First-principles data

[ωB97M-V/SMD//B3LYP-D4] the aqueous cleavage of the Si-Br bond of Si(SiH3)3-Br (a cluster model of silicon after a halogen's etch) by HF2⁻, 6 further explicit waters, etchant at 1 mol/L, associative path (remark: this method missed its lab check): Gibbs energy barrier at 25 °C (largest rise from the reactants or any minimum reached first) = 20.9 kJ/mol, log10 of the Eyring rate per bond in s⁻¹ (25 °C, 1 mol/L of etchant) = 9.1, log10 of the second-order Eyring rate constant per bond in L mol⁻¹ s⁻¹ (25 °C, dilute limit) = 9.1
[PBE0-D3(BJ)/SMD//B3LYP-D4] the aqueous cleavage of the Si-O bond of Si(OSiH3)F2-OSiH3 (a cluster model of SiO2) by OH⁻, 6 further explicit waters, etchant at 1 mol/L, a second alternative to the lowest path found, associative path (remark: this method missed its lab check): Gibbs energy barrier at 25 °C (largest rise from the reactants or any minimum reached first) = 63.1 kJ/mol
[r²SCAN-D4/SMD//B3LYP-D4] water-phase oxidation of Si-Si in the silicon model cluster SiF3-SiH3 by peroxyacetic acid with HF, 3 further explicit waters, etchant at 1 mol/L, its parts already together, multistep oxidation (remark: this method missed its lab check): Gibbs energy barrier at 25 °C (largest rise from the reactants or any minimum reached first) = 21.8 kJ/mol, log10 of the Eyring rate per bond in s⁻¹ (25 °C, 1 mol/L of preassociated etchant) = 9.0
[r²SCAN-D4/SMD//B3LYP-D4] wet-etch step in which aqueous OH⁻ breaks the Si-O bond of the SiO2 cluster model SiF3-OSi(OH)3, no further explicit waters, etchant at 1 mol/L, associative path (remark: this method missed its lab check; with so few waters the barrier may be far off): Gibbs energy barrier at 25 °C (largest rise from the reactants or any minimum reached first) = 82.5 kJ/mol, log10 of the Eyring rate per bond in s⁻¹ (25 °C, 1 mol/L of etchant) = -1.7
[LC-ωPBE-D3(BJ)/SMD//B3LYP-D4] acid (H3O⁺) hydrolysis of the Zr–O bond of the Zr silicate cluster model Zr(OSiH3)2(OH)–OSiH3 in water, 3 further explicit waters, etchant at 1 mol/L, hydrolysis (remark: this method missed its lab check; the metal has fewer neighbors than in many solids, so may react far more easily than its film; the metal may hold too few waters; ωB97M-V's barriers on metals are below measured ones; forms with a further bridge, which can be much lower, were left out): Gibbs energy barrier at 25 °C (largest rise from the reactants or any minimum reached first) = 46.1 kJ/mol, log10 of the Eyring rate per bond in s⁻¹ (25 °C, 1 mol/L of etchant) = 4.7
[ωB97M-V/C-PCM//B3LYP-D4] the aqueous cleavage of the Si-O bond of Si(NH2)2(OH)-OSiH3 (a cluster model of silicon oxynitride) by HF2⁻ with NH4⁺, 3 further explicit waters, etchant at 1 mol/L, its parts already together, associative path (remark: this method missed its lab check; probably overstates the barrier, as another protonated group would leave first): Gibbs energy barrier at 25 °C (largest rise from the reactants or any minimum reached first) = 88.2 kJ/mol, log10 of the Eyring rate per bond in s⁻¹ (25 °C, 1 mol/L of preassociated etchant) = -2.7
[r²SCAN-D4/SMD//B3LYP-D4] aqueous-phase Si–O bond scission in the SiO2 cluster model Si(OH)F2-OSi(OH)3 by HF in the presence of HCl, 3 further explicit waters, etchant at 1 mol/L, its parts already together, associative path (remark: this method missed its lab check): Gibbs energy barrier at 25 °C (largest rise from the reactants or any minimum reached first) = 32.6 kJ/mol, log10 of the Eyring rate per bond in s⁻¹ (25 °C, 1 mol/L of preassociated etchant) = 7.1
[ωB97M-V/SMD//B3LYP-D4] HF-mediated Si–O bond hydrolysis in SiF3–OSiH3 (SiO2 cluster model) in water, 3 further explicit waters, etchant at 1 mol/L, an alternative to the lowest path found, associative path (remark: this method missed its lab check): Gibbs energy barrier at 25 °C (largest rise from the reactants or any minimum reached first) = 46.9 kJ/mol